Calculations on a Ga atom (with a share of the trapped electrons; neighbours O at 1.89, 1.89 and 2.02 Å; nearest metal Zn at 2.38 Å; 1.96 Å from the defect) at an O vacancy (charge 0; the missing O was bonded to 1 In, 1 Ga and 2 Zn; nearest metals Zn at 1.5 Å, Ga at 2.0 Å, Zn at 2.3 Å, In at 2.9 Å and Ga at 3.3 Å) in InGaZnO₄ in the amorphous state with HSE06 on r²SCAN geometries (remark: such values missed their lab check; a learned potential made the glass; the sign means little, as η is near 1) yield a quadrupole interaction constant C_Q of the ⁷¹Ga nucleus of -28.9 MHz and an EFG asymmetry parameter η of 0.95.